[transition-state theory with Eckart tunneling on PBE0-D3(BJ)//ωB97X-D3(BJ)] protolytic elimination of HBr from Ta(OH)₂Br₃ + H₂O to form Ta(OH)₃Br₂ in the gas phase (remark: the same calculation in ωB97M-V missed its lab check on rates; a lower saddle may exist): log10(k_∞/cm³ molecule⁻¹ s⁻¹) at 100 °C = -13.4, log10(k_∞/cm³ molecule⁻¹ s⁻¹) at 200 °C = -13.6, log10(k_∞/cm³ molecule⁻¹ s⁻¹) at 300 °C = -13.7, log10(k_∞/cm³ molecule⁻¹ s⁻¹) at 400 °C = -13.7
[optB88-vdW//rev-vdW-DF2] N₂H₄(ad) → NH₂NH(ad) + H(ad) on Cp/Ru(101̄5) (Cp precoverage 1.8 × 10¹⁴ cm⁻²), 1.69 nm² cell (remark: not checked against measurements): ΔE_r (each adsorbed species calculated separately) = -0.56 eV